{"compound": "monoclinic CrF4", "space_group": "P2_1/c", "method": "optB86b-vdW", "highest spin magnetic moment among all atomic sites [Bohr magnetons]": 1.903}
{"compound": "half-Heusler BiErPt", "system": "(001) in-plane biaxial strain of -1%", "method": "WC", "remark": "doubtful: the run may have ended in a false, metastable or unconverged electronic or spin state", "net magnetization [μB/atom]": 0.90}
{"compound": "monoclinic Sc2Se3", "space_group": "P2_1/m", "method": "DFT (r2SCAN)", "mean bond length at the Se site for 3-fold coordination [angstrom]": 2.681}
{"compound": "tetragonal ordered ZnS0.5Se0.5", "space_group": "P-4m2", "system": "pressure: 1.5 GPa", "method": "DFT (LDA)", "calculated electronic band gap [eV]": 1.67}
{"compound": "cubic ordered Cd0.75Zn0.25O", "space_group": "P-43m", "system": "(110) in-plane biaxial strain of +0.5%", "method": "WC", "lowest q = 0 optical phonon frequency ν_opt (minus sign if imaginary) [cm-1]": 71.99}
{"compound": "monoclinic Al4Nb4VW3", "space_group": "P2/m", "method": "DFT (PBEsol)", "longitudinal wave speed c_L in a polycrystal [km s⁻¹]": 5.787, "transverse elastic wave velocity in the polycrystal [km s⁻¹]": 3.073, "elastic Debye temperature θ_D [K]": 405.6}
{"compound": "rhombohedral AgLaTe2", "space_group": "R-3m", "method": "DFT (PBEsol)", "elastic stiffness coefficient c13 [GPa]": 41.70, "elastic stiffness coefficient c33 [GPa]": 57.89, "elastic stiffness coefficient c44 [GPa]": 9.50, "Poisson's ratio (Voigt–Reuss–Hill average)": 0.387, "longitudinal wave speed c_L in a polycrystal [km s⁻¹]": 3.144, "transverse elastic wave velocity in the polycrystal [km s⁻¹]": 1.350}
{"compound": "orthorhombic IrRhW2", "space_group": "Cmmm", "method": "PBEsol+DMFT", "largest persistent d-electron local moment in the paramagnet [Bohr magnetons]": 0.045, "maximum instantaneous local moment of a d shell [Bohr magnetons]": 1.264, "ratio of the quasiparticle effective mass to the band mass": 1.021}
{"compound": "tetragonal CoFeSn4", "space_group": "I422", "method": "DFT (r2SCAN)", "remark": "doubtful", "ΔE_f [eV atom⁻¹]": 0.13}
{"compound": "rhombohedral CdPb3SnTe5", "space_group": "R3m", "method": "PET-OMAD-S (machine-learned potential)", "bulk modulus B [GPa]": 42}
{"compound": "Ag2Ga2SSe3", "space_group": "C2", "system": "+0.8% biaxial strain in the (001) plane", "method": "DFT (r2SCAN)", "lowest q = 0 optical phonon frequency ν_opt (minus sign if imaginary) [cm-1]": 27.23}
{"compound": "MoPt2Al", "space_group": "P4/mmm", "method": "AM05", "ΔE_f [eV atom⁻¹]": -0.60}
{"compound": "In4N2PAs", "space_group": "I-4", "system": "+1.5% biaxial strain in the (001) plane", "method": "optB88-vdW", "cell volume per atom [Å^3/atom]": 21.3}
{"compound": "cubic PtRuScZr", "space_group": "F-43m", "system": "(001) in-plane biaxial strain of +2%", "method": "PET-OMat-S (machine-learned potential)", "lowest q = 0 optical phonon frequency ν_opt (minus sign if imaginary) [cm-1]": 97.14}
{"compound": "orthorhombic AuPd3W2", "space_group": "Pmm2", "method": "DFT (PBEsol)", "lowest q = 0 optical phonon frequency ν_opt (minus sign if imaginary) [cm-1]": 71.78}
{"compound": "LiTa3O8", "space_group": "Cm", "method": "DFT (r2SCAN)", "largest normal-mode wavenumber at the simulation cell's Brillouin-zone center [cm-1]": 968.0}